Computed values

formula  space group  system  method  remark  result
gas-phase dissociative ionization e⁻ + MgMeCl → MgCl + CH3⁺ + 2 e⁻  -  -  r2SCAN-D4//ωB97X-D3(BJ)  not checked against measurements  thermodynamic threshold energy at 0 K 12.61 eV
amorphous multicomponent oxide with In, Ga and Zn cations in a mole ratio of 2:1:2  -  O atom (of a hydroxyl; neighbours Zn at 1.97 Å (which has 5 O), In at 2.25 Å (6 O); H at 0.983 Å; 0.98 Å from the defect) at interstitial H (charge +1; as a hydroxyl; nearest metals Ga at 2.3 Å, Zn at 2.5 Å, In at 2.5 Å, Ga at 2.6 Å and Zn at 2.9 Å), 1 eV broadening, energy scale calibrated to ZnO's measured peak  r2SCAN with half a core hole  such values missed their lab check; a learned potential made the glass  X-ray absorption onset E_onset at the O K edge (0.25 Mb criterion) 533.32 eV; normalized first moment of the O K-edge XAS spectrum over 528–548 eV 539.91 eV; 1st peak energy in O K-XANES (of 3 peaks) 535.4 eV; O K-edge NEXAFS peak energy (2nd peak out of 3) 539.2 eV; energy of the 3rd of 3 absorption maxima at the oxygen K edge 544.6 eV
bare, unpassivated (100) TiN  -  surface Ti atom (bonded to 5 N, and to F of the adsorbate; 0.1 Å below the adsorbate-free surface's top heavy atom) beside reacted hexafluoroacetylacetone (enol) (split into C5H2F5O2 (on Ti) and F (on Ti)), coverage 0.86 per nm²  r2SCAN ΔSCF on r2SCAN+rVV10 geometries  its lab check passed, but had no case like this; its calibration, in a metal, may not carry over; other products may be lower  Ti 2p3/2 binding energy (referenced to the Fermi level, calibrated to one measured line) 454.87 eV
gallium(III) arsenide  -  V_Ga–O_As, charge -1, spin 1/2, about Cs symmetry, nucleus: O with 3 Ga at 2.00 Å, part of the defect, 4.35 Å from the atom with the most spin  HSE06  -  ¹⁷O A-tensor eigenvalue of smallest magnitude 0.20 MHz; intermediate-magnitude principal value of the ¹⁷O hyperfine tensor 0.35 MHz; ¹⁷O HFC principal value Aii (greatest in magnitude) -0.47 MHz; core spin-polarisation contribution to A_iso(¹⁷O) 0.22 MHz
Si(100)-(2×1), with one H on each dimer atom  -  C atom (in C10H24MoN3; bonded to 3 H and N; one of 2 alike) of the adsorbed product of the step Si-H* + Mo(NtBu)2(NMe2)2 → Si-Mo(NtBu)2(NMe2)* + HNMe2, coverage 0.85 per nm²  r2SCAN ΔSCF on r2SCAN+rVV10 geometries  its lab check passed, but had no case like this; the product may have lower forms  C 1s BE (vs. E_vac of the adsorbate-free surface, one-point calibration to experiment) 290.64 eV
transfer of the acetylacetonate ligand from adsorbed Al(acac)I to the Al/Rh-terminated RhAl(110) surface to give adsorbed AlI  -  acac: acetylacetonate  harmonic transition-state theory on RPBE//rev-vdW-DF2  -  lg(k_rev/s⁻¹) at 300 °C, site-normalised, unit coverages 12.4
gaseous HCl  -  name: hydrogen chloride  PBE0-D3(BJ)//ωB97X-D3(BJ)  -  vertical IE 12.64 eV
gaseous Hf(NH2)2(NMe2)2  -  -  PBE0-D3(BJ)  -  minimum Hf-N distance from the central atom to a ligand 2.031 Å; max. Hf-N bond length (central atom to ligand) 2.038 Å; intrinsic atomic orbital charge on the central Hf 1.42 e; Bader charge of the central Hf atom 2.48 e
gaseous Ni(NH2)  -  name: amidonickel  ωB97M-V without VV10//ωB97X-D3(BJ)  not checked against measurements  static isotropic electronic polarizability α_iso 6.94 Å3
bare α-Al2O3(0001)  -  C atom (bonded to 2 H, C and Ga, and to Al of the surface) of intact adsorbed GaEt3, coverage 0.73 per nm²  r2SCAN ΔSCF on r2SCAN+rVV10 geometries  not checked against measurements; at best metastable, as a reacted form is lower  core-level C 1s binding-energy shift (relative to C bonded to 2 H, C and Ga in gaseous GaEt3) -0.14 eV; initial-state part of the C 1s shift (relative to C bonded to 2 H, C and Ga in gaseous GaEt3) 0.78 eV; final-state (screening) part of the C 1s shift (relative to C bonded to 2 H, C and Ga in gaseous GaEt3) -0.92 eV
amorphous HfO2 with 6.7 OH per nm²  -  reaction OH* + pyrrole → NC4H4* + H2O, 1.19 nm² cell  rev-vdW-DF2//r2SCAN+rVV10  not checked against measurements; one patch of a glass that a learned potential made  ΔE_rxn (separated reactants → adsorbed products) -0.22 eV; E(separated products) − E(separated reactants) 0.73 eV; energy of the separated products relative to the separated reactants, with surface annealing 0.26 eV; desorption energy of the gaseous by-product 0.95 eV
polar orthorhombic (Pca21) ZrO2 with Ge on 6.25% of the cation sites, with the dopants filling adjacent cation planes in turn, normal to the polar phase's b axis  -  stress-free, Zr30Ge2O64 cell  PBEsol  not checked against measurements  average high-frequency dielectric constant ε∞ 5.45
B2Ta3  P4/mbm  -  rev-vdW-DF2  -  d_min(B-B) 1.893 Å; minimum B-Ta distance 2.451 Å; d_min(Ta-Ta) 2.808 Å
Al(N(CH3)2)2I adsorbate on the (111) face of Al3Sc terminated by aluminum and scandium  -  -  optB88-vdW//rev-vdW-DF2  the same calculation in rev-vdW-DF2 missed its lab check; some starts fell apart, so it may be short-lived  chemisorption or physisorption energy (negative if bound) -2.30 eV; formation energy w.r.t. Al(s) + CH4(g) + NH3(g) + HI(g) + H2(g) -0.31 eV
the reaction Ru(C2H4)* → Ru* + C2H4* on Ru(10-11)  -  -  rev-vdW-DF2  this method puts whole depositions too far uphill  ΔE of reaction with adsorbates at infinite separation -0.10 eV
gaseous CoCp(CO)2  -  name: dicarbonyl(cyclopentadienyl)cobalt  binary-encounter-Bethe (BEB) theory on Hartree-Fock orbitals with an ωB97M-V threshold  not checked against measurements; its ionization threshold is unsure; Hartree-Fock's electronic state may differ from DFT's  Maxwellian electron-impact ionization rate coefficient at Te = 2 eV 6.7e-16 m³/s; Maxwellian electron-impact ionization rate coefficient at Te = 3 eV 3.9e-15 m³/s; Maxwellian electron-impact ionization rate coefficient at Te = 5 eV 2.1e-14 m³/s; Maxwellian electron-impact ionization rate coefficient at Te = 10 eV 1.1e-13 m³/s
reaction C2H4* → 2 CH2* on Mo/N-terminated β-Mo2N(001)  -  -  rev-vdW-DF2  not checked against measurements  ΔE of reaction with adsorbates at infinite separation 0.05 eV
α-quartz SiO2  P3221  As on Si's site next to S on O's site, charge +1, atom: O with 1 Si at 1.68 Å and 1 As at 1.69 Å, 1.7 Å from the defect  HSE06 ΔSCF on r2SCAN geometries  such values missed their lab check  O 1s core-level shift relative to the perfect crystal 1.75 eV
copper  -  S_Cu defect  r2SCAN  the same calculation in PBEsol missed its lab check  triply degenerate eigenvalue of the elastic dipole tensor (> 0 for dilatation of the crystal) 4.1 eV
gaseous Ag(NEt2)  -  -  PBE0-D3(BJ)  -  Ag-N internuclear separation (center-ligand) 2.076 Å; intrinsic atomic orbital charge on the central Ag 0.44 e; Bader charge of the central Ag atom 0.39 e
Mg single atom on pristine 1T-phase PtSe2 monolayer, free-standing  -  -  r2SCAN+rVV10  this method missed its lab check; may not be converged  adsorption energy at the most stable site, relative to the isolated atom (positive = bound) 1.88 eV; saddle-point energy for permeation relative to the free atom 0.02 eV; formation energy at the most stable site, referenced to bulk Mg -0.06 eV; energy change on moving one Mg atom from the bulk to the transition state for crossing the sheet 1.83 eV
the reaction Mo(N(CH3)2)* → Mo* + N(CH3)2* on Si-terminated Mo3Si(110)  -  -  r2SCAN+rVV10//rev-vdW-DF2  this method puts whole depositions too far uphill  ΔE of reaction with adsorbates at infinite separation 0.50 eV
*Al(CH3)2ClI → *Al(CH3)2Cl + *I on Al3Ta(110) (Al-terminated)  -  -  harmonic transition-state theory on RPBE//rev-vdW-DF2  an earlier saddle may be higher; only an estimate, as no saddle converged  base-10 logarithm of the forward reaction rate constant in s⁻¹ at 200 °C 7.3; base-10 logarithm of the forward reaction rate constant in s⁻¹ at 300 °C 8.0; base-10 logarithm of the forward reaction rate constant in s⁻¹ at 400 °C 8.5; lg(k_rev/s⁻¹) at 300 °C, site-normalised, unit coverages 7.2
atomic O adsorbed on Ni-terminated δ-Ni2Si(100) (axes b < a < c)  -  -  RPBE//rev-vdW-DF2  the same calculation in rev-vdW-DF2 missed its lab check  formation energy with H2O(g) and H2(g) as reference states 0.05 eV